gas-phase dissociative electron attachment e⁻ + WO2(NMe2) → WO(NMe2) + O⁻
functional: PBE0-D3(BJ)//ωB97X-D3(BJ)
remark: not checked against measurements
0 K thermochemical limit for the reaction: 5.98 eV

β-gallia, defect pair of magnesium substituting for gallium and an oxygen-site vacancy, most stable geometry for each charge state
functional: HSE06
remark: not checked against measurements
change in defect formation energy at -1.5% volumetric strain under hydrostatic deformation, charge state -1, Fermi level at the VBM: -9 meV
change in defect formation energy at +1.5% volumetric strain under hydrostatic deformation, charge state -1, Fermi level at the VBM: -3 meV
strain-induced shift in formation energy under -2% in-plane biaxial strain on (001), q = -1, EF = E_VBM: -126 meV
strain-induced shift in formation energy under +2% in-plane biaxial strain on (001), q = -1, EF = E_VBM: -35 meV
change in defect formation energy at -1% strain under uniaxial stress along [100], charge state -1, Fermi level at the VBM: 44 meV
change in defect formation energy at +1% strain under uniaxial stress along [100], charge state -1, Fermi level at the VBM: -50 meV

the aqueous oxidation of the Si-H bond of Si(SiH3)3-H (a cluster model of silicon) by H2O2 with HCl, 3 further explicit waters, etchant at 1 mol/L, its parts already together, one-step oxidation
functional: r2SCAN-D4/SMD//B3LYP-D4
remark: this method missed its lab check
Gibbs free energy of association of the separated reactants into the reactant complex at 25 °C: 31.2 kJ mol⁻¹
Gibbs energy of the transition state relative to the separated reactants (Si-O forms, H-O forms, Si-H breaks, O-O breaks and H transfer, 25 °C): 85.1 kJ/mol
Gibbs free energy change from the separated reactants to the product complex at 25 °C: -389.4 kJ mol⁻¹

H2S adsorbed at the bare (001) face of monoclinic ZrO2, coverage 0.93 per nm², reacted: split into SH (on Zr) and H (on O), 1 S-H bond opened
functional: r2SCAN+rVV10
remark: not checked against measurements; the surface is metastable, as it has a lower form; other products may be lower
adsorption energy with surface reaction, referenced to the gas-phase molecule (exothermic negative): -2.45 eV